Compound	Theory	Remark	log10 rate constant (upper bound, cm3 molecule-1 s-1, 100 °C, high-P limit)	log10 rate constant (upper bound, cm3 molecule-1 s-1, 200 °C, high-P limit)	log10 rate constant (upper bound, cm3 molecule-1 s-1, 300 °C, high-P limit)	log10 rate constant (upper bound, cm3 molecule-1 s-1, 400 °C, high-P limit)
gas-phase silyl group transfer between YCl3 and SiH2Cl2 producing Y(SiHCl2)Cl2 and HCl	collision-limit rate theory on ωB97M-V//ωB97X-D3(BJ)	not checked against measurements; no saddle was found, and the real rate may be far lower; a species has a lower isomer; an atom bridges the metal and another atom in the product	-31.4	-26.8	-23.8	-21.7
gas-phase ligand-exchange reaction CoCl2 + Al(C2H5)3 → Co(C2H5)Cl + Al(C2H5)2Cl	collision-limit rate theory on PW6B95-D3(BJ)//ωB97X-D3(BJ)	not checked against measurements; no saddle was found, and the real rate may be far lower; one step's saddle wasn't found in DFT; the pair may be trapped as a complex	-9.5	-9.5	-9.5	-9.4
homogeneous gas-phase protolytic reaction between Sn(NH2)3Cl and NH3 producing Sn(NH2)4 and HCl	collision-limit rate theory on ωB97M-V//ωB97X-D3(BJ)	this method missed its lab check on rates; no saddle was found, and the real rate may be far lower	-23.1	-20.2	-18.3	-17.0
protonolysis reaction GaF3 + HN(CH3)2 → Ga(N(CH3)2)F2 + HF in the gas phase	collision-limit rate theory on PBE0-D3(BJ)//ωB97X-D3(BJ)	the same calculation in ωB97M-V missed its lab check on rates; no saddle was found, and the real rate may be far lower; the pair may be trapped as a complex	-12.7	-12.2	-11.8	-11.5
gas-phase ligand-exchange reaction Zr(C2H5)F3 + Zn(C2H5)2 → Zr(C2H5)2F2 + Zn(C2H5)F	collision-limit rate theory on ωB97M-V//ωB97X-D3(BJ)	not checked against measurements; no saddle was found, and the real rate may be far lower	-25.6	-22.1	-19.9	-18.3
bimolecular gas-phase abstraction step Br + Si(CH3)4 → Si(CH2)(CH3)3 + HBr	collision-limit rate theory on CCSD(T)//ωB97X-D3(BJ)	this method's rates of abstraction were about tenfold off measurements; no saddle was found, and the real rate may be far lower	-14.6	-12.8	-11.7	-10.9
gas-phase ligand-exchange reaction Sn(C2H5)Cl + Zn(C2H5)2 → Sn(C2H5)2 + Zn(C2H5)Cl	collision-limit rate theory on PW6B95-D3(BJ)//ωB97X-D3(BJ)	not checked against measurements; no saddle was found, and the real rate may be far lower	-10.6	-10.5	-10.5	-10.4
homogeneous gas-phase protolytic reaction between Sc(CH3O)Cl2 and CH3OH producing Sc(CH3O)2Cl and HCl	collision-limit rate theory on CCSD(T)//ωB97X-D3(BJ)	the same calculation in ωB97M-V missed its lab check on rates; no saddle was found, and the real rate may be far lower; the pair may be trapped as a complex	-13.6	-12.9	-12.3	-12.0